Simulation summary

Within rev-vdW-DF2, monoclinic W4Te3SSe4 [Pm, #6] is found to have an alloy formation enthalpy from the Pm parent compounds WSSe and WTeSe of -2.397 meV/atom.